DFT results

According to LDA, CdPbO2 [P4/nmm] (remark: doubtful) has a mh* (harmonic average over directions) of 0.949 m_e.
According to LDA, tetragonal BAlN2 [P-4m2] (under biaxial strain of -1.5% in the (001) plane) (remark: doubtful) has a mh* (harmonic average over directions) of 0.878 m_e.
According to r2SCAN, RbBr [Fm-3m] (on the lattice of KBr) has a mh* (harmonic average over directions) of 1.214 m_e.
According to LDA, monoclinic TaSbO5 [Pm] has a mh* (harmonic average over directions) of 1.998 m_e.